Computed values

* MoNb (space group Cmmm), -3% biaxial strain in the (001) plane: DFT (PBE) volume 16.3 Å³ per atom
* anatase-type ZrO2 (space group I41/amd), +1% biaxial strain in the (001) plane: DFT (PBEsol) cell parameter a 4.041 angstrom, unit-cell parameter c 10.53 angstrom, theoretical density 4.762 g cm⁻³, average nearest-neighbor distance 2.080 angstrom, shortest bond length from Zr to its first coordination sphere 2.080 angstrom, longest Zr–X distance (X = first-shell neighbor) 2.137 angstrom [measured: unstrained ZrO2 (phase not stated): density = 5.75 g/cm³ (293 K)]
* VNb₃C₃Si (space group P3m1), -3% uniaxial strain along [1-100]: DFT (PBE) DOS near EF (about ±0.4 eV) 0.505 states/eV per atom, strain energy Es 10.32 meV per atom, tension-positive uniaxial stress -9.113 GPa
* In₂NAs (space group R3m), +1.6% biaxial strain in the (0001) plane: DFT (PBE) DOS near EF (about ±0.2 eV) 0.124 states/eV per atom, strain energy Es 3.843 meV per atom, ⟨σ∥⟩ (tension positive) 1.827 GPa